## lanthanum rhodium germanide (La3Rh4Ge4) (Immm), r2SCAN structure, axes a < b < c
PBEsol + Boltzmann transport with a constant mean free path results
remark: not checked against measurements
transverse orbital magnetoresistance Δρ/ρ (averaged over three axes, with field times mean free path at 100 T nm): 2.2 %
transverse orbital magnetoresistance Δρ/ρ (averaged over three axes, with field times mean free path at 1000 T nm): 60 %
longitudinal orbital magnetoresistance Δρ/ρ (averaged over three axes, with field times mean free path at 100 T nm): 0.55 %
longitudinal orbital magnetoresistance Δρ/ρ (averaged over three axes, with field times mean free path at 1000 T nm): 11 %